crystal & symmetry & system & functional & remark & result \\
\hline
AlTi3C2 MAX phase & - & - & DFT (PBE) & doubtful: the average over energy may be far from the value at the Fermi level itself, and can even change the other way & density of states within about 0.4 eV of the Fermi level 0.320 states/eV per atom \\
Ru2YSi2 & I4/mmm, no. 139 & V(Si)⁰ defect, supercell size: 25 atoms & DFT (PBEsol) & - & density of states within about 0.4 eV of the Fermi level 0.670 states/eV per atom \\
δ3-MoN & - & C(N) defect (site 2 of 2), site fraction 1/16 & DFT (LDA) & - & density of states within about 0.4 eV of the Fermi level 0.425 states/eV per atom \\
Ni2CoFe & Cm, no. 8 & - & AM05 & - & density of states within about 0.4 eV of the Fermi level 1.276 states/eV per atom; spin polarisation near the Fermi level -46.47 %; largest spin moment on one atom 2.352 μB \\
LuYB4C4 & P4/m, no. 83 & - & DFT (PBEsol) & - & density of states within about 0.4 eV of the Fermi level 0.160 states/eV per atom \\
GaSb & Pa-3 & - & DFT (PBE) & - & density of states within about 0.4 eV of the Fermi level 0.191 states/eV per atom \\
ordered Ta0.5Nb0.5C & R-3m, no. 166 & B(C) defect, site fraction 1/14 & DFT (PBEsol) & - & density of states within about 0.4 eV of the Fermi level 0.333 states/eV per atom \\
Zr2HfN3 & P-3m1, no. 164 & Ta(Zr) defect, site fraction 1/8 & WC & - & density of states within about 0.4 eV of the Fermi level 0.333 states/eV per atom \\
Zr3C2 & R-3c & - & PBEsol+SOC & - & density of states within about 0.4 eV of the Fermi level 0.625 states/eV per atom \\
Nb2WMoSe8 & Pmm2 & neutral He interstitial, 24-atom cell & DFT (LDA) & - & density of states within about 0.4 eV of the Fermi level 0.479 states/eV per atom \\
CsCl-type AgMg & - & - & DFT (PBEsol) & - & density of states within about 0.4 eV of the Fermi level 0.284 states/eV per atom \\
Al3Ni & Cmmm, no. 65 & Pd(Ni) defect, dopant: Pd, 25% & r2SCAN+rVV10 & - & density of states within about 0.4 eV of the Fermi level 0.373 states/eV per atom \\